Compound; Symmetry; System; Theory; Remark; Calculated band gap [eV]; measured
tetragonal Rb2MgMnF6; P4/mmm; biaxially strained by +1.5% in the (001) plane, cell otherwise fixed; PBEsol+DMFT; not the ground state; 6.96; -
Na2BeGeSb2; P3m1; -; SCAN; -; 0.87; -
rhombohedral Nb2Os3Sn2; R3m; uniaxially strained by -3% along [0001]; LDA; -; 0.00; -
Hf2Te; C2/m; -; HSE; -; 0.00; -
orthorhombic Cd3SnS3Te; Amm2; lattice fixed to that of Pb3SnS3Te; GGA-PBEsol; -; 0.00; -
tetragonal USb2; P4/nmm; -; HSE; not the ground state; 0.00; band gap 0 eV (a metal, no gap)
tetragonal NaBaAgHfS4; P-42c; -; HSE; -; 2.68; -
tetragonal Pd3NiCu2; P4/mmm; -; PBEsol+DMFT; -; 0.00; -